| formula | space group | theory | remark | energy of formation [eV per atom] |
|---|---|---|---|---|
| trigonal Zr2TiN3 | P-3m1 | LDA+SOC | doubtful: it includes the strain energy of another functional's geometry | -2.14 |